DFT results

[transition-state theory with Eckart tunneling on r2SCAN-D4//ωB97X-D3(BJ)] WBr₃I₂ + HI → WBr₂I₃ + HBr (gas-phase protonolysis) (remark: the same calculation in ωB97M-V missed its lab check on rates; strong spin-orbit coupling is left out): log10 k at 100 °C (high-pressure limit, k in cm³ molecule⁻¹ s⁻¹) = -15.6, log10 k at 200 °C (high-pressure limit, k in cm³ molecule⁻¹ s⁻¹) = -15.2, log10 k at 300 °C (high-pressure limit, k in cm³ molecule⁻¹ s⁻¹) = -15.0, log10 k at 400 °C (high-pressure limit, k in cm³ molecule⁻¹ s⁻¹) = -14.7
[transition-state theory with Eckart tunneling on r2SCAN-D4//ωB97X-D3(BJ)] gas-phase reaction Hf(MeCp)2(CH3)2 + cyclo[OSiH2OSiH2OSiH2] → Hf(OSiH2OSiH2OSiH2(cyclo[C(CH3)CHCHCHCH]))(MeCp)(CH3)2, second reactant: a molecular model of a siloxane ring of three Si; surface modeled: silica (remark: not checked against measurements; another of the model's groups binds in the highest saddle, which may lie too low): log10 k at 100 °C (high-pressure limit, k in cm³ molecule⁻¹ s⁻¹) = -42.1, log10 k at 200 °C (high-pressure limit, k in cm³ molecule⁻¹ s⁻¹) = -36.6, log10 k at 300 °C (high-pressure limit, k in cm³ molecule⁻¹ s⁻¹) = -32.9, log10 k at 400 °C (high-pressure limit, k in cm³ molecule⁻¹ s⁻¹) = -30.4